First-principles data

* β-NV₂: DFT (r2SCAN) (remark: without LO-TO splitting) highest zone-center phonon 672 cm⁻¹
* OsSe₂ (Pa3̄): DFT (r2SCAN) (remark: without LO-TO splitting) highest zone-center phonon 271 cm⁻¹
* BiO₂ (Pmc2₁): DFT (r2SCAN) (remark: without LO-TO splitting) highest zone-center phonon 634 cm⁻¹
* Rb3FeO3 (C2/m): r²SCAN+U (remark: without LO-TO splitting) highest zone-center phonon 633 cm⁻¹
* AuSb2 (Pa-3): DFT (r2SCAN) (remark: without LO-TO splitting) highest zone-center phonon 159 cm⁻¹
* Hf2Ni2InBi (I-42d): DFT (r2SCAN) (remark: without LO-TO splitting) highest zone-center phonon 228 cm⁻¹
* BaO₅Si₂ (C2/c): DFT (r2SCAN) (remark: without LO-TO splitting) highest zone-center phonon 1182 cm⁻¹
* MnTiF6 (Fm-3m): r²SCAN+U (remark: has imaginary modes; without LO-TO splitting) highest zone-center phonon 650 cm⁻¹
* F₁₈Sb₃Tl (P3̄): r²SCAN+rVV10 (remark: without LO-TO splitting) highest zone-center phonon 715 cm⁻¹
* Mg₆O₈VZn (P4/mmm): r²SCAN+U (remark: without LO-TO splitting) highest zone-center phonon 633 cm⁻¹
* CaNb₂O₁₁P₂ (C2/c): DFT (r2SCAN) (remark: without LO-TO splitting) highest zone-center phonon 1179 cm⁻¹
* Ac₃BrO₄ (Cmcm): DFT (r2SCAN) (remark: has imaginary modes; without LO-TO splitting) highest zone-center phonon 502 cm⁻¹